Compound & Symmetry & Case & measured & Method & Remark & Calculated band-gap energy [eV] \\
\hline
CdK4Cl6 & R-3c & (0001)-plane biaxial strain: +1.5% & - & GW (G0W0 from r²SCAN) & - & 6.85 \\
Ir5Cr & Cmmm & spin-parallel state & - & LDA & - & 0.00 \\
MoAs & Cmcm & on the lattice of NbAs & - & HSE06 & - & 0.00 \\
Ag2SnGeSi2P6 & P1 & P1 order with 43% unlike pairs & - & HISS & - & 0.73 \\
Tl2TeO4 & I4/mmm & - & - & HSE12 & - & 2.26 \\
MgAgAs-type PtTiGe & - & - & - & B3PW91 & - & 2.05 \\
RhCoCuF6 & P312 & spin-parallel state & - & HSE06 & doubtful: differences from other cells or methods may come from unequal k-meshes, smearings or other settings & 1.55 \\
orthorhombic ZnGeN2 & Pna21 & +1.5% uniaxial strain along [100] & unstrained ZnGeN2 (orthorhombic, Pna21): band gap 3.3 eV & mBJ & - & 2.92 \\